DFT results

compound & system & method & Bader charge of the reacting Ru atom at the transition state [e] & Bader charge of the reacting C atom at the transition state [e] & Bader charge of the reacting H atom at the transition state [e] \\
\hline
bare Ru(0001) & reaction AcOH → C2H3O2* + H* (by C-H scission; AcOH = acetic acid), 1.01 nm² cell & r2SCAN+rVV10 & 0.04 & -0.08 & -0.02 \\